DFT results

At the r2SCAN level, a silicon dangling bond (three carbon neighbors) with added fluorine near the interface between SiO2 and the (11-20) face of 4H-SiC (site 0.8 Å into 4H-SiC from slab interface 1) (remark: one site in one model; a lower structure may be missing; the same calculation in HSE06 missed its lab check) shows a thermodynamic transition level ε(+1/0) relative to the 4H-SiC valence band maximum of 0.14 eV.